crystal	space group	system	functional	remark	substitution energy E_sub [eV]
Sc3InO2	Pmmn	Cd substituting for In, 1 in 4	optB86b-vdW	doubtful: it includes the strain energy of another functional's geometry	0.35